Calculated properties

At the GGA-PBEsol level, a (10-10)-oriented slab of tantalum mononitride (TaN) (approx. thickness 8 Å, V instead of the outermost Ta) shows a density of electronic states g(E) within roughly 0.2 eV on either side of the Fermi level of 0.596 states/eV per atom, a degree of spin polarisation around E_F of 14.67 % and a max. atomic spin moment m_s of 0.903 Bohr magnetons.
According to r²SCAN, a (110) slab of orthorhombic CuAuPtRu (Pmm2) (9.0 Å slab) has a density of electronic states g(E) within roughly 0.2 eV on either side of the Fermi level of 0.762 states/eV per atom, a degree of spin polarisation around E_F of 2.42 % and a max. atomic spin moment m_s of 1.212 Bohr magnetons.
According to GGA-PBE, the (100) surface of LaPt2GeSi (P4/nmm) (8.7 Å film) has a density of electronic states g(E) within roughly 0.2 eV on either side of the Fermi level of 0.371 states/eV per atom.
According to DFT-LDA, monoclinic Sn2TiS4Se2 (C2/m) has a density of electronic states g(E) within roughly 0.2 eV on either side of the Fermi level of 0.224 states/eV per atom.